{"compound": "lutetium platinum arsenide (LuPt5As)", "space_group": "P4/mmm", "method": "DFT-r2SCAN", "bulk modulus [GPa]": 200}
{"compound": "SiGe", "space_group": "P-6m2", "method": "DFT-PBEsol", "bulk modulus [GPa]": 81}
{"compound": "GeSeO", "space_group": "P31", "method": "DFT-r2SCAN", "bulk modulus [GPa]": 36}
{"compound": "lead cadmium selenide (Pb3Cd2Se5)", "space_group": "R-3m", "method": "MACE-MPA-0 (machine-learned potential)", "bulk modulus [GPa]": 49}
{"compound": "niobium molybdenum carbide (Nb3MoC4)", "space_group": "I4/mmm", "method": "DFT-r2SCAN", "bulk modulus [GPa]": 320}
{"compound": "scandium yttrium nitride (Sc5YN6)", "space_group": "P4/mmm", "method": "DFT-PBEsol", "bulk modulus [GPa]": 200}
{"compound": "SiBi4Se7", "space_group": "P-3m1", "method": "r²SCAN+rVV10", "bulk modulus [GPa]": 36}
{"compound": "NiAs-type NbS", "space_group": "P63/mmc", "method": "vdW-DF2", "bulk modulus [GPa]": 139}